{"compound": "Ba2Pd4PAs3", "space_group": "P4mm", "method": "PW91", "remark": "doubtful", "density of states within about 0.2 eV of the Fermi energy [states/eV per atom]": 0.383}
{"compound": "Zr2AlN MAX phase", "method": "PBEsol", "density of states within about 0.2 eV of the Fermi energy [states/eV per atom]": 0.380}
{"compound": "cobalt hafnium silicide (Co2HfSi2)", "space_group": "I4/mmm", "method": "PBE", "density of states within about 0.2 eV of the Fermi energy [states/eV per atom]": 0.527, "direction-averaged ω_p [eV]": 4.381, "intraband plasma frequency ω_p (E ∥ ab) [eV]": 3.645, "Drude plasma energy ħω_p along the c axis [eV]": 5.570, "(ρλ)_avg over directions [10⁻¹⁶ Ω m²]": 12.39, "basal-plane resistivity scaling figure of merit (ρ_0λ) [10⁻¹⁶ Ω m²]": 16.49}
{"compound": "LuPrSn6 intermetallic", "space_group": "P4/mmm", "method": "PW91", "density of states within about 0.2 eV of the Fermi energy [states/eV per atom]": 1.897, "spin polarization near E_F [%]": 72.29, "largest local magnetic moment (spin contribution) [μB]": 2.167}